Computed values

r²SCAN predicts that SrSc2Zn9 (space group R-3m) has a theoretical energy gap of 0.00 eV.
HSE gives orthorhombic SrF2 a theoretical energy gap of 9.42 eV.
HSE gives LaCuOSe (space group P4/nmm) a theoretical energy gap of 2.72 eV. As measured, it has a band gap of 2.82 eV (tetragonal, direct).
r2SCAN+U+rVV10 predicts that Mn2PtBr8 (space group C2/m) has a theoretical energy gap of 1.63 eV.